Computed values

Compound & Space group & System & Functional & Remark & Result \\
\hline
MgMn$_2$O$_3$ & Immm & on the lattice of MgCu2O3 & HSE06 hybrid DFT & doubtful & computed band gap 1.63 eV \\
InS & Pnnm & -3.6% biaxial strain in the (100) plane & vdW-DF2 & - & energy relative to the unstrained cell 11.81 meV/atom; mean in-plane stress, positive in tension -1.883 GPa \\
CaMgAgY & F$\bar{4}$3m & +2.4% uniaxial strain along [110] & r2SCAN meta-GGA & without LO-TO splitting & top optical phonon 231 cm-1 \\
LiK$_2$AgO$_2$ & I4/mmm & - & DFT (PBEsol) & - & energy of formation -1.08 eV/atom \\